{"compound": "Cd2RuC6N6", "space_group": "No. 162", "method": "r²SCAN", "bulk modulus [GPa]": 64}